We ran HSE06 on r2SCAN geometries on a Zn atom (bonded to 4 O; 3.46 Å from the defect) at interstitial H (charge +1; as a hydroxyl; nearest metals Zn at 2.3 Å, Zn at 2.4 Å, Ga at 2.5 Å, Zn at 2.5 Å and Zn at 2.5 Å) in amorphous Ga-Zn oxide (Ga:Zn = 1:2) (remark: such values missed their lab check; a learned potential made the glass) and found that its ⁶⁷Zn quadrupole coupling constant (C_Q) is 5.7 MHz.